When TaVSSe3 (space group P3m1, trigonal) (in the TaSnSSe3 lattice) is calculated with rev-vdW-DF2, the mean distance to the nearest neighbour is 2.561 Å and the mean distance from the V site to its 6 nearest neighbours is 2.555 Å.

When Y3ScGeBiSe2 (space group Pm) (on the lattice of Y3ScGeBiTe2) is calculated with DFT-r2SCAN, the mean distance to the nearest neighbour is 2.945 Å and the mean distance from the Se site to its 6 nearest neighbours is 3.088 Å.

We ran DFT-r2SCAN on La3Rh4Ge4 (space group Immm, orthorhombic) ((001) in-plane biaxial strain of +3%, no out-of-plane cell relaxation) and found that its mean distance to the nearest neighbour is 2.714 Å, its shortest distance from Ge to its first shell of neighbours is 2.503 Å and its longest distance from Ge to its first shell of neighbours is 2.566 Å.

We ran DFT-HSE06 on scandium(III) selenide (Sc2Se3) (space group Fddd, orthorhombic) ((001) in-plane biaxial strain of +2%, no out-of-plane cell relaxation) and found that its mean distance to the nearest neighbour is 2.693 Å, its shortest distance from Se to its first shell of neighbours is 2.693 Å and its longest distance from Se to its first shell of neighbours is 2.775 Å.

We ran DFT-r2SCAN on CuAuSn (space group I4/mmm) (+3.6% uniaxial strain along [100], other dimensions held) and found that its mean distance to the nearest neighbour is 2.697 Å, its shortest distance from Au to its first shell of neighbours is 2.644 Å and its longest distance from Au to its first shell of neighbours is 2.982 Å.

When Cd7Se3Te4 (space group R3m, rhombohedral) (+1.2% [1-100]/[0001] shear strain) is calculated with DFT-r2SCAN, the mean distance to the nearest neighbour is 2.729 Å, the shortest distance from Te to its first shell of neighbours is 2.801 Å and the longest distance from Te to its first shell of neighbours is 2.839 Å.

We ran DFT-r2SCAN on GeIn2S4 (space group I-4m2) (on the lattice of GeBi2S4) and found that its mean distance to the nearest neighbour is 2.595 Å and its mean distance from the In site to its 6 nearest neighbours is 2.722 Å.

When PtZr2S3Se3 (space group R3) (on the lattice of HfZr2S3Se3) is calculated with r2SCAN+D3(BJ), the mean distance to the nearest neighbour is 2.506 Å and the mean distance from the Pt site to its 6 nearest neighbours is 2.498 Å.